Simulation summary

amorphous InGaZnO4 of low density (5.24 g/cm³), O atom (neighbours Ga at 1.83 Å (which has 4 O), In at 2.09 Å (5 O), In at 2.19 Å (5 O)), defect-free, quenched sample 4, 1 eV broadening, energy scale calibrated to ZnO's measured peak / r²SCAN with a full core hole (remark: such values missed their lab check; a learned potential made the glass) / oxygen K-edge photoabsorption onset (defined by σ reaching 0.25 Mb) 531.64 eV / centre of gravity of the oxygen K-edge X-ray absorption spectrum over 528–548 eV 538.58 eV / position of the 1st of 3 absorption peaks at the O K edge 533.0 eV / O K-edge absorption peak energy (2nd of 3 peaks) 536.7 eV / E<sub>peak</sub> (O K-edge absorption, peak 3 of 3) 543.5 eV